Calculated properties

Q: What does HSE06+D3 give for C18H12IN3O3 [P-1, no. 2]?
A: The theoretical band gap is 3.0 eV.